formula	symmetry	functional	net magnetic moment μ [μB/atom]
trigonal Mo2Ir6B	P-3m1	r²SCAN	0.00
Li2MgGe	Fm-3m	r²SCAN	0.00
hexagonal LaHgCd	P-6m2	r²SCAN	0.08
orthorhombic Zr3TcOs2	Immm	r²SCAN	0.00
trigonal Li2CaO2	P-3m1	HSE	0.00
trigonal BaCd2Bi2	P-3m1	r²SCAN+rVV10	0.00
rhombohedral Pb3As2	R-3m	rev-vdW-DF2	0.00
trigonal TlTe2	P-3m1	GGA-PBEsol	0.00
RhBe	P213	r²SCAN	0.00
trigonal Ga2SiF6	P-3m1	r²SCAN+rVV10	0.00
cubic BaSrYSbO6	F-43m	r²SCAN+rVV10	0.00
hexagonal Au3HgBi2	P-6m2	r²SCAN	0.00
double perovskite Ca2GaTaO6	-	r²SCAN	0.00
cubic PtInGa	F-43m	r²SCAN+rVV10	0.00
tetragonal MgCo2Ge2	I4/mmm	r²SCAN	0.00
Sr3Si2N2	P21/m	r²SCAN	0.00